Computed values

Ag_4 on TiN(111) whose next N layer is fully replaced by NH, unreacted with the surface
functional: RPBE
remark: the same calculation in r2SCAN+rVV10 missed its lab check; a larger cell may hold a lower, longer shape; an idealized termination
energy of the heaped or upright form less the flat-lying form: -0.06 eV